First-principles data

Formula; Space group; System; Functional; Remark; Result
interstitial C near the interface of SiO2 on the polar faces of 4H-SiC; -; 4.2 Å into the 4H-SiC from interface 1, the Si face, (0001), of 4H-SiC against SiO2, bonded to 1 C + 2 Si at charge +2, bonded to 1 C + 3 Si at charge -2; HISS; "one site in one model; a lower state of another sort isn't counted; its depth differs with its charge; the same calculation in HSE06 missed its lab check"; "effective correlation energy U (charge 0) 1.47 eV; effective correlation energy U (charge -1) 0.57 eV"
underdense amorphous InGaZnO4 of density 4.75 g/cm³; -; "O atom (of a hydroxyl; neighbours Zn at 2.12 Å (which has 4 O), Zn at 2.13 Å (4 O), In at 2.21 Å (6 O); H at 0.996 Å; 1.0 Å from the defect) at interstitial H (charge +1; as a hydroxyl; nearest metals Zn at 2.5 Å, In at 2.6 Å, Zn at 2.6 Å, In at 2.8 Å and In at 3.0 Å)"; LAK ΔSCF on r2SCAN geometries; "a learned potential made the glass; without the cell's charged background, about 0.2 eV higher per unit of positive charge"; core-level O 1s binding-energy shift (relative to its element's mean in the defect-free film) 2.06 eV
the gas-phase dissociation Ge(vinyl)4 → Ge(vinyl)3 + C2H3; -; -; r2SCAN-D4//ωB97X-D3(BJ); not checked against measurements; bond dissociation energy at 0 K 3.27 eV
pristine p(2×2)-reconstructed Si(100) with buckled dimers; -; "Si atom (in C2H6ClSi; bonded to 2 C and Cl, and to Si of the surface) of reacted SiMe2Cl2 (split into C2H6ClSi (on Si) and Cl (on Si)), adsorbed at a surface density of 0.85 × 10¹⁴ per cm²"; r2SCAN ΔSCF on r2SCAN+rVV10 geometries; "its lab check passed, but had no case like this; other products may be lower"; "core-level Si 2p3/2 binding energy (from the vacuum level of the adsorbate-free surface, calibrated to one measured line) 105.79 eV; core-level Si 2p3/2 binding-energy shift (relative to the substrate's own line) 1.54 eV; initial-state part of the Si 2p3/2 shift (relative to the substrate's own line) 0.49 eV; final-state (screening) part of the Si 2p3/2 shift (relative to the substrate's own line) 1.05 eV"
one iron atom on an unsupported 1T-phase PtS2 monolayer with one sulfur vacancy on the upper side; -; -; r2SCAN+rVV10; "this method missed its lab check; a lower state that displaces an atom of the sheet isn't counted"; "binding energy (at its deepest site, against the free atom, positive if bound) 4.24 eV; energy relative to bulk Fe (at its deepest site) 0.65 eV; energy relative to an adatom on the pristine sheet (at its deepest site) -1.84 eV"
gas-phase dissociation Al(nBu)Cl2 → AlCl2 + nBu; -; -; CCSD(T)//ωB97X-D3(BJ); not checked against measurements; bond dissociation energy at 0 K 3.44 eV
gaseous Mo(CO)2(N2); -; name: dicarbonyl(dinitrogen)molybdenum; B2GP-PLYP-D3(BJ)//ωB97X-D3(BJ); -; vertical ionization energy 7.96 eV
the Σ67 (776)[1-10] symmetric tilt grain boundary in bcc W; -; -; DFT (r2SCAN); not checked against measurements; "work of separation to the crystal's plain, relaxed faces 5.07 J/m²; work of cleaving the perfect crystal on the boundary's planes 7.80 J/m²"
the gas-phase ligand exchange TiBr4 + AlCl3 → TiBr3Cl + AlBrCl2; -; -; r2SCAN-D4//ωB97X-D3(BJ); not checked against measurements; reaction enthalpy at 298 K 2.2 kJ/mol
NbPd2; Immm; (010) top surface, current along [100], single crystal with fully diffuse surfaces; r2SCAN + a Boltzmann size-effect model; "not checked against measurements; its bulk resistivity comes from a calculation that missed its lab check"; "thin-film resistivity at 295 K (5 nm thick) 15.7 μΩ cm; thin-film resistivity at 295 K (10 nm thick) 12.6 μΩ cm; thin-film resistivity at 295 K (20 nm thick) 11.0 μΩ cm"
the gas-phase dissociation PH2Ph → PHPh + H; -; -; B2GP-PLYP-D3(BJ)//ωB97X-D3(BJ); not checked against measurements; bond dissociation energy at 0 K 3.23 eV
H interstitial in amorphous Ga-Zn-O (Ga:Zn = 1:1); -; N = 162 atoms, sample 3, EF − E_CBM = 0, with respect to ½H2; HISS; "a learned potential made the glass; not checked against measurements; includes a lasting rearrangement of the glass"; formation energy at the most stable site (charge -1, as a hydroxyl beside two trapped electrons) -0.61 eV
Cl⁻ production by DEA to gas-phase LaCl2Br with LaClBr as the neutral fragment; -; -; ωB97M-V//ωB97X-D3(BJ); not checked against measurements; thermochemical threshold energy at 0 K 1.83 eV
Cl2 on fluorinated monoclinic HfO2(-111) with 18.3 F/nm²; -; non-dissociative adsorption, θ = 0.76 nm⁻²; ωB97M-V//r2SCAN+rVV10; "not checked against measurements; the surface is metastable, as it has a lower form"; adsorption energy (negative if bound) -0.37 eV
orthorhombic Pca2₁ ZrO2; -; (001) film, ε_biax = +2%, homogeneous ferroelectric switching, layer-swapping path (polar to spacer, spacer to polar); DFT (PBEsol); not checked against measurements; spontaneous polarization (half the charge switched along c) 46.5 μC/cm²
nickel disilicide; -; open step along [11-2] on the (111) surface, fluorite structure, unreconstructed, terraces terminated by a complete Si-Ni-Si trilayer, single-layer step, from vicinal (132) with terrace width 7.6 Å, third most stable edge termination in PBEsol at mid-range chemical potentials, lowest-coordinated atom 4-fold Ni, Si deficit of 1 per period relative to bulk plus terraces; DFT (PBEsol); "rough, as it depends on the slab's thickness; such dipoles came out smaller than the few measured ones"; step dipole moment per period (positive if it lowers the work function) -0.017 D